Calculated properties

[DFT-r2SCAN] amorphous gallium zinc oxide with an atomic Ga:Zn ratio of 1:1, O atom (bonded to 2 Ga and 1 Zn; 2.79 Å from the defect) (the higher in shift of 2 such) at an O vacancy with one H 3.9 Å away (charge -1; as H on metal; the missing O was bonded to 3 Ga; the metals nearest to the vacant site are Ga at 1.3 Å, Ga at 1.5 Å, Zn at 1.8 Å, Zn at 3.2 Å and Zn at 3.3 Å) (remark: not checked against measurements; a learned potential made the glass; metals trap two of the electrons; without the cell's charged background, about 0.2 eV higher per unit of positive charge; with the core hole its sign may differ): O 1s XPS binding energy shift (initial-state approximation) referenced to the mean of all O sites in the defect-free film = -0.05 eV, change in the atom's initial-state O 1s binding energy on introducing the defect = -0.14 eV
[DFT-r2SCAN] amorphous In-Ga oxide (In:Ga = 1:2), O atom (neighbours Ga at 1.85 Å (which has 4 O), Ga at 1.92 Å (4 O), In at 2.11 Å (5 O); 2.26 Å from the defect) at an O vacancy (charge +2; the missing O was bonded to 1 In and 2 Ga; nearest metals Ga at 2.0 Å, Ga at 2.3 Å, In at 2.5 Å, Ga at 2.9 Å and Ga at 3.1 Å) (remark: not checked against measurements; a learned potential made the glass; without the cell's charged background, about 0.2 eV higher per unit of positive charge; with the core hole its sign may differ): O 1s XPS binding energy shift (initial-state approximation) referenced to the mean of all O sites in the defect-free film = 0.53 eV, change in the atom's initial-state O 1s binding energy on introducing the defect = 1.03 eV